Formula	Space group	Functional	Result
Sn₄S₆SeTe	#156	SCAN+rVV10	density of states N(E) averaged over approximately EF ± 0.4 eV 0.162 states/eV per atom
Sr3MnBi2O9	P-3m1	HSE06	density of states N(E) averaged over approximately EF ± 0.4 eV 0.070 states/eV per atom; electron spin polarization in an energy window around EF 10.20 %; maximum local spin moment 3.096 Bohr magnetons
IrAl₃Mo₁₂	#202	rMS-RPBEl	density of states N(E) averaged over approximately EF ± 0.4 eV 0.700 states/eV per atom
Ba2Ir3Pt	C2/m	PBEsol	density of states N(E) averaged over approximately EF ± 0.4 eV 0.927 states/eV per atom